First-principles data

At the DFT (PBEsol) level, TaTi₅Fe₂ in P4̄m2 shows a near-Fermi-level density of states (DOS, window half-width ≈ 0.4 eV) of 1.392 states/eV per atom. At the SOGGA level, scandium monosulfide in P6₃/mmc shows a near-Fermi-level density of states (DOS, window half-width ≈ 0.4 eV) of 0.378 states/eV per atom. According to hybrid DFT (HSE06), ZrTi₆Ge₄ in C2/m has a near-Fermi-level density of states (DOS, window half-width ≈ 0.4 eV) of 0.649 states/eV per atom. At the DFT (r2SCAN) level, the V(Sb)× defect (site 1 of 2) in Pd₁₂CuSb₃ in P4/mmm (32-atom cell) shows a near-Fermi-level density of states (DOS, window half-width ≈ 0.4 eV) of 0.735 states/eV per atom. At the hybrid DFT (HSE06) level, CaRh₃GaGe in P6̄m2 shows a near-Fermi-level density of states (DOS, window half-width ≈ 0.4 eV) of 0.356 states/eV per atom. According to N12, Ta substituting for Nb (site 1 of 3) in Nb3MoAl2C2 in P3m1 (1 in 12) has a near-Fermi-level density of states (DOS, window half-width ≈ 0.4 eV) of 0.397 states/eV per atom. At the DFT (PBEsol) level, the V(Ca)× defect in Ca₂Ag₄Al₅ in Fmmm (33-atom cell) shows a near-Fermi-level density of states (DOS, window half-width ≈ 0.4 eV) of 0.346 states/eV per atom. At the WC level, Sr₃TiAl₂O₉ in P3̄m1 (remark: doubtful: the average over energy may be far from the value at the Fermi level itself, and can even change the other way) shows a near-Fermi-level density of states (DOS, window half-width ≈ 0.4 eV) of 0.545 states/eV per atom. At the DFT (PBEsol) level, the Al(W)× defect (site 3 of 4) in NbW₄AlN₆ in P3m1 (48-atom cell) shows a near-Fermi-level density of states (DOS, window half-width ≈ 0.4 eV) of 0.541 states/eV per atom. At the DFT (PBEsol) level, SrMgPdSi₂ in I4̄m2 shows a near-Fermi-level density of states (DOS, window half-width ≈ 0.4 eV) of 0.346 states/eV per atom. At the hybrid DFT (HSE06) level, the V(Au)× defect in Zr₂PdAu in P4/mmm (32-atom cell) shows a near-Fermi-level density of states (DOS, window half-width ≈ 0.4 eV) of 0.856 states/eV per atom. At the HISS level, Ca2InGaN2 in P4mm shows a near-Fermi-level density of states (DOS, window half-width ≈ 0.4 eV) of 0.078 states/eV per atom. At the DFT (r2SCAN) level, a neutral Se-on-C antisite in Zr4SnC2Se in P-6m2 (32-atom cell) (remark: doubtful) shows a near-Fermi-level density of states (DOS, window half-width ≈ 0.4 eV) of 0.313 states/eV per atom. At the DFT (r2SCAN) level, the V(Mo)× defect in HfMoSi₄ in P4/mmm (24-atom cell) shows a near-Fermi-level density of states (DOS, window half-width ≈ 0.4 eV) of 0.345 states/eV per atom. At the hybrid DFT (HSE06) level, Pt₂AuCu in P6₃/mmc shows a near-Fermi-level density of states (DOS, window half-width ≈ 0.4 eV) of 0.363 states/eV per atom. At the DFT (PBEsol) level, the V(N)× defect (next to 4 W) in TiWN₂ in P3m1 (32-atom cell) (remark: doubtful: the cell isn't fully relaxed) shows a near-Fermi-level density of states (DOS, window half-width ≈ 0.4 eV) of 0.514 states/eV per atom. At the hybrid DFT (HSE06) level, the Bi(Sb) defect in InAlPSb in P3m1 (5.56% Bi) shows a near-Fermi-level density of states (DOS, window half-width ≈ 0.4 eV) of 0.038 states/eV per atom. According to DFT (r2SCAN), a neutral Ni vacancy in Co2Ni3Cu in P-3m1 (36-atom cell) has a near-Fermi-level density of states (DOS, window half-width ≈ 0.4 eV) of 0.961 states/eV per atom, a spin polarisation in the vicinity of the Fermi level of -70.54 %, a net spin magnetization integrated over the cell of 33.38 μB and a maximum site-projected spin moment of 2.021 μB. At the OFR2 level, Co substituting for As in Cu3AsS4 in P-43m (1 in 4) shows a near-Fermi-level density of states (DOS, window half-width ≈ 0.4 eV) of 0.473 states/eV per atom. At the DFT (PBEsol) level, a neutral Bi-on-Sr antisite (site 3 of 3) in Sr7Bi3O2 in I4/mmm (24-atom cell) shows a near-Fermi-level density of states (DOS, window half-width ≈ 0.4 eV) of 0.232 states/eV per atom. According to BEEF-vdW, the V(O)× defect (next to 1 Al and 1 Hf) in Sr₃HfAl₂O₉ in P3̄m1 (45-atom cell) has a near-Fermi-level density of states (DOS, window half-width ≈ 0.4 eV) of 0.455 states/eV per atom. According to EV93, the Tl(In) defect (4-fold site) in Sr₂Zn₄In₃Ge in C222 (1 in 9) has a near-Fermi-level density of states (DOS, window half-width ≈ 0.4 eV) of 0.381 states/eV per atom. According to rMS-RPBEl, Si substituting for Al in Ti2AgAl3 in R-3m (1 in 12) has a near-Fermi-level density of states (DOS, window half-width ≈ 0.4 eV) of 0.612 states/eV per atom, a spin polarisation in the vicinity of the Fermi level of -25.37 % and a maximum site-projected spin moment of 0.632 μB. According to r²SCAN+SOC, the In(Ru) defect in ruthenium monoboride in P6̄m2 (1 in 18) has a near-Fermi-level density of states (DOS, window half-width ≈ 0.4 eV) of 0.311 states/eV per atom.